{"formula": "HfO2", "sg": "Pca21", "case": "Ta on Hf's site, charge -1, spin 1, about C1 symmetry, nucleus: Hf with 7 O at 2.05 to 2.23 Å, 3.42 Å from the atom with the most spin, mean of 2 alike", "xc": "HSE06", "remark": "hardly checked against measurements for such a metal; the electron may be partly the host's own; the isotropic part lacks core polarization", "A_iso(¹⁷⁷Hf) [MHz]": 8.03, "¹⁷⁷Hf anisotropic hyperfine parameter b (A∥ = a + 2b) [MHz]": -0.23}